Simulation summary

r2SCAN predicts that the La4Ni3IrAl4 (101) surface (Pm) (remark: on the LaNi side of (101), C next to La, H to Ni) has a CH4 dissociated-state energy with the fragments next to each other (r2SCAN meta-GGA) of -0.41 eV.